DFT results

According to r²SCAN, Mg3Sn2O7 (Cmc21, No. 36) has a n_a of 1.888, a n_b of 1.906 and a refractive index for light polarized along the c axis of 1.902.